We ran r2SCAN on ScC in C2/c and found that its net magnetic moment is 0.00 μB per atom. When CaBeO2 in I-42d is calculated with r2SCAN, the volume is 10.1 Å³ per atom. We ran r2SCAN on Ni3MgCa4H12(321) surface in Im-3m (no spin) and found that its surface energy is 0.65 J/m². We ran r2SCAN+rVV10 on CdCu2P8 in P1 and found that its formation energy is -0.14 eV per atom. We ran r2SCAN with the gap of HSE06, with independent particles on TaTiCaNaO6 in Pc and found that its film's extinction coefficient k at 365 nm is 0.00 and its film's refractive index n at 365 nm is 2.39. We ran r2SCAN on KTaO3 in Fd-3m and found that its bulk modulus is 137 GPa. In the lab, KTaO3 (cubic perovskite, Pm-3m) shows a bulk modulus of 235 GPa (adiabatic). When Y4Ca2Te5Cl2 in R-3m is calculated with r2SCAN+rVV10, for the best-conducting or the mean polarisation, the energy of the lowest plasmon for the best-conducting or the mean polarisation is 1.88 eV. We ran r2SCAN on the (110) surface of Pb3ZnO4 in P213 (remark: perhaps lowered by a distortion) and found that its surface energy is 0.34 J/m². We ran r2SCAN on NbTa2B2(041) surface in Cmmm and found that its work function is 4.57 eV. When GaAgSi2AsP3 in P1 is calculated with HSE06, the calculated least direct gap is 1.59 eV and the calculated band gap with spin-orbit coupling is 1.51 eV. When RuIr2ZnGa2Ge2 in Pnn2 is calculated with r2SCAN, the shear modulus is 85 GPa and the Young's modulus is 221 GPa. When Au4TiZr2 in I4mm is calculated with r2SCAN, the largest atomic moment is 0.78 μB, the magnetisation is 0.02 T, the size of the spin polarisation at Fermi level is 11 % and the lead of parallel spins over the best other order is -21.7 meV per magnetic atom.